Calculated properties

When a neutral La vacancy in La2Al2I in P63/mmc (30-atom cell) is calculated with r2SCAN, the N(E) within ~0.4 eV of E$_{F}$ is 0.461 states/eV per atom. We ran r2SCAN on Cl$_{C}$ (next to 4 Ti and 2 W) in WTi$_{5}$C$_{6}$ in P-1 (1 in 18) and found that its N(E) within ~0.4 eV of E$_{F}$ is 0.250 states/eV per atom.